{"formula": "monoclinic SrAl2SiO6", "sg": "C2/c", "xc": "HSE06 hybrid DFT", "calculated band gap [eV]": 5.7}
{"formula": "triclinic GdCu(SeO3)2Cl", "sg": "P-1", "xc": "r2SCAN meta-GGA", "mh* (11° from c) [mₑ]": 23}
{"formula": "cubic intermetallic NbFeRuSn", "sg": "F-43m", "xc": "r2SCAN meta-GGA", "R(450 nm) [%]": 54, "R(550 nm) [%]": 50, "R(633 nm) [%]": 53, "R(650 nm) [%]": 53}
{"formula": "monoclinic TlSrAsS4", "sg": "P21/m", "xc": "r2SCAN+rVV10", "electron band mass [mₑ]": 0.71}
{"formula": "trigonal calcium cerium platinum arsenide CaCePt2As2", "sg": "P-3m1", "xc": "r2SCAN meta-GGA", "mean Bader basin volume V_Bader of Ca [Å^3]": 13.6, "mean Bader basin volume V_Bader of Ce [Å^3]": 19.7, "mean Bader basin volume V_Bader of Pt [Å^3]": 25.4, "mean Bader basin volume V_Bader of As [Å^3]": 22.5}
{"formula": "rhombohedral intermetallic Y3Ni7Zn2", "sg": "R-3m", "xc": "r2SCAN meta-GGA", "partial DOS of Y 4d states at EF per eV and Y atom": 0.42, "partial DOS of Ni 3d states at EF per eV and Ni atom": 0.45, "partial DOS of Zn 3d states at EF per eV and Zn atom": 0.012}
{"formula": "AuH3SBr3", "sg": "Pc", "xc": "r2SCAN+rVV10", "closest H–S contact distance [Å]": 1.36, "closest H–Br contact distance [Å]": 2.25, "closest Au–Br contact distance [Å]": 2.47}
{"formula": "cubic intermetallic MgTiIrIn", "sg": "F-43m", "xc": "r2SCAN meta-GGA", "E above hull [meV atom⁻¹]": 65, "E_coh per atom [eV per atom]": 4.47, "mass density [g/cm^3]": 9.50, "energy of formation including the spin-orbit interaction [eV per atom]": -0.485}
{"formula": "CrSbTe", "sg": "P213", "xc": "r2SCAN meta-GGA", "magnetisation μ0M [T]": 0.47}
{"formula": "rhombohedral intermetallic Hf3Mn2Fe7", "sg": "R-3m", "xc": "r2SCAN meta-GGA", "elastic constant C11 [GPa]": 256, "elastic constant C12 [GPa]": 85.6, "elastic constant C13 [GPa]": 58.5, "elastic constant C33 [GPa]": 277, "elastic constant C44 [GPa]": 65.0, "elastic constant C14 [GPa]": 3.8}
{"formula": "Pd6InBi", "sg": "P4/mmm", "xc": "r2SCAN meta-GGA", "calculated band gap [eV]": 0.0}
{"formula": "tetragonal strontium nickel germanide SrNiGe3", "sg": "I4mm", "xc": "r2SCAN meta-GGA", "mean Bader basin volume V_Bader of Sr [Å^3]": 17.7, "mean Bader basin volume V_Bader of Ni [Å^3]": 15.5, "mean Bader basin volume V_Bader of Ge [Å^3]": 20.6}